At the ωB97M-V without VV10//ωB97X-D3(BJ) level, gaseous AlF2(NH2) (name: amidodifluoroaluminium) (remark: not checked against measurements) shows a mean static electronic polarizability of 4.64 Å³.
At the rev-vdW-DF2 on r²SCAN+rVV10 geometries level, one NO molecule in FSG (SiOF) with 7 at.% F (modeled as Si36F8O68) (remark: not checked against measurements; the glass is a bond-switching model; the search can miss sites where the gas takes an electron or reacts) shows a solution energy at the lowest site (from the free gas, negative if bound, median over 5 cells) of -0.28 eV.
According to DLPNO-CCSD(T)/CBS//B3LYP-D4 plus ωB97M-V/SMD solvation, Si–O bond cleavage in Si(OSiH3)(OH)F-OSiH3 (a cluster model of SiO2) by HF together with H3O⁺ in aqueous solution (3 further explicit waters, etchant at 1 mol/L, its parts already together, associative path) (remark: this method missed its lab check) has a Gibbs energy of the reactant complex relative to the separated reactants (25 °C) of 32.2 kJ/mol, a Gibbs energy of the first transition state relative to the separated reactants (Si-F forms and H transfer, 25 °C) of 62.4 kJ/mol, a Gibbs energy of the first intermediate relative to the separated reactants (adduct, 25 °C) of 44.4 kJ/mol, a Gibbs energy of the second transition state relative to the separated reactants (H transfer, 25 °C) of 47.8 kJ/mol, a Gibbs energy of the second intermediate relative to the separated reactants (adduct, 25 °C) of 34.0 kJ/mol and a Gibbs energy of the third transition state relative to the separated reactants (Si-O breaks, 25 °C) of 41.2 kJ/mol.
At the detailed balance with unit sticking on RPBE//rev-vdW-DF2 level, CH3CN adsorbed on the Mo(110) surface (remark: the same calculation in rev-vdW-DF2 missed its lab check on binding energies) shows a log10 of the desorption rate constant in s⁻¹ (200 °C) of -6.2, a log10 of the desorption rate constant in s⁻¹ (300 °C) of -2.1 and a log10 of the desorption rate constant in s⁻¹ (400 °C) of 0.7.
According to PBE0-D3(BJ)//ωB97X-D3(BJ), the gas-phase ion-pair formation e⁻ + IrCp(C2H4)(CO) → IrCp(CO)⁻ + C2H4⁺ + e⁻ (remark: not checked against measurements) has a thermochemical threshold energy at 0 K of 11.36 eV.
According to r²SCAN with a full core hole, an O atom (neighbours Ga at 1.85 Å (which has 5 O), Ga at 1.87 Å (4 O), Ga at 1.92 Å (5 O)) in Ga2O3 in the amorphous state (defect-free, quenched sample 3, 1 eV broadening, energy scale calibrated to ZnO's measured peak) (remark: such values missed their lab check; a learned potential made the glass) has an onset of the O K-edge absorption (where the cross-section reaches 0.25 Mb) of 532.68 eV, a centroid of the O K-edge absorption (over 528 to 548 eV) of 539.00 eV, a peak energy of the O K-edge absorption (1st of 3 peaks) of 534.4 eV, a peak energy of the O K-edge absorption (2nd of 3 peaks) of 539.1 eV and a peak energy of the O K-edge absorption (3rd of 3 peaks) of 541.3 eV.
At the LDA level, Ca-Si co-doped wurtzite AlN with 16.7% Ca and 16.7% Si on the cation sites ((0001) film at +1% biaxial strain, one quasi-random Al32Ca8Si8N48 cell) (remark: not checked against measurements) shows a longitudinal sound speed along c at open circuit of 9.55 km/s.
At the PBEsol level, LiAg2Ge (lithium silver germanide) (Fm-3m, No. 225) (r2SCAN structure) shows a ballistic conductance per area (across the (001) plane) of 0.622 ×10¹⁵ S/m², a ballistic conductance per area (across the (110) plane) of 0.621 ×10¹⁵ S/m² and a ballistic conductance per area (across the (111) plane) of 0.626 ×10¹⁵ S/m².